When the (100) surface of Ru5Ir4 (I4/mmm) (8.0 Å film) is calculated with DFT (r2SCAN), the mean density of states in a window of roughly ±0.2 eV centred on E_F is 1.276 states/eV per atom.
When a D019 MoIr3(0001) slab (6.6 Å film) is calculated with DFT-PBEsol, the work function is 5.44 eV.
When Fe6Co5Ni (P-3m1) is calculated with EAM (force field) (remark: without LO-TO splitting), the maximum zone-center phonon frequency (no LO-TO splitting) is 288 cm⁻¹.
We ran DFT (r2SCAN) on a Hg substitutional on Al in Ta3AlC2 (P6_3/mmc, No. 194) (12.5% Hg) and found that its mean density of states in a window of roughly ±0.4 eV centred on E_F is 0.240 states/eV per atom.
When a Hf substitutional on Zr in ScZrF6 (Fm-3m, No. 225) (1 in 4) is calculated with MACE-MPA-0 (machine-learned potential), the ΔE_sub is -0.39 eV.
We ran DFT (r2SCAN) on a Nb substitutional on Hf in K2PbHfSe4 (P2/m, No. 10) (1 in 4) and found that its lattice parameter a is 7.439 Å, its b is 4.109 Å, its c lattice constant is 7.861 Å, its ⟨d⟩ from the doped site to its 6 NNs is 2.706 Å and its relative change in mean atomic volume is -0.517 %.
When a Zn substitutional on W (8-fold site) in W2As3 (C2/m, No. 12) (1 in 12) is calculated with r2SCAN+SOC, the mean density of states in a window of roughly ±0.4 eV centred on E_F is 0.380 states/eV per atom.
We ran optB86b-vdW on a Bi substitutional on Se in BaAg2SiSe2Te2 (C2, No. 5) (1 in 8) (remark: doubtful: it includes the strain energy of another functional's geometry) and found that its ΔE_sub is 1.88 eV.